{"formula": "NaWO2", "sg": "No. 166", "xc": "TPSS", "remark": "doubtful: it includes the strain energy of another functional's geometry", "ΔEf [eV atom⁻¹]": -1.6}
{"formula": "L12 TaCo3", "xc": "GGA-PBE", "density of states within about 0.2 eV of the Fermi energy [states/eV per atom]": 0.981, "Fermi velocity averaged over the Fermi surface [10⁵ m/s]": 2.505}
{"formula": "BaNi2GeAs", "sg": "No. 12", "case": "-2% axial strain in the [010] direction", "xc": "SevenNet-0 (machine-learned potential)", "mean atomic volume [A^3/atom]": 20}
{"formula": "halite (NaCl)", "case": "at the lattice parameters of AgCl", "xc": "GGA-PBEsol", "computed smallest valence-to-conduction band gap at the same k-point [eV]": 5.338, "lab value": "unstrained NaCl (Fm-3m): band gap = 8.81 eV"}